pristine Cu₂O (111) facet, C atom (bonded to H and 2 C; one of 5 alike) of intact adsorbed aniline, surface concentration Γ = 0.81 nm⁻² / r²SCAN+rVV10 (remark: another termination may be more stable; the surface is metastable, as it has a lower form; includes a rearrangement of the slab) / bonded C–H distance: 1.08 Å / length of the C–C bond: 1.39 Å / vertical distance above the highest heavy atom of the adsorbate-free surface: 2.5 Å